{"formula": "monoclinic CrMg5Se6", "sg": "C2/m", "xc": "r2SCAN shifted to the HSE06 gap", "refractive index in the long-wavelength limit": 2.40, "high-frequency dielectric constant ε_∞": 5.77, "refractive index at a wavelength of 589 nm": 2.39, "double refraction at long wavelengths": 0.017, "Δn(589 nm)": 0.237, "direct absorption onset at α = 1 μm⁻¹ [eV]": 1.80}
{"formula": "tetragonal Ga2Pd3Mg", "sg": "P4/mmm", "xc": "DFT (r2SCAN)", "elastic constant C11 [GPa]": 158, "elastic constant C12 [GPa]": 128, "elastic constant C13 [GPa]": 111, "elastic constant C33 [GPa]": 150, "elastic constant C44 [GPa]": 62.3, "elastic constant C66 [GPa]": 63.7}
{"formula": "monoclinic Ta2Hg3K2S8", "sg": "C2", "xc": "r2SCAN+rVV10", "energy above hull (E_hull) [meV/atom]": 72, "energy of cohesion [eV/atom]": 3.90, "theoretical density [g/cm³]": 5.37, "DFT+SOC formation energy [eV/atom]": -0.877}
{"formula": "monoclinic Ti5HfC3", "sg": "C2/m", "xc": "DFT (r2SCAN)", "DOS(E_F) (with SOC) [per eV per atom]": 0.60, "E_coh with spin-orbit coupling [eV/atom]": 6.49}